First-principles data

| crystal | symmetry | case | theory | remark | VBM depth below vacuum [eV] |
|---|---|---|---|---|---|
| BaAl2Te4(101) surface | #125 | 10.5 Å thin film | WC | doubtful: the cells may differ in a second way, such as a distortion that only some of them made, so their differences needn't come from the stated change | 5.05 |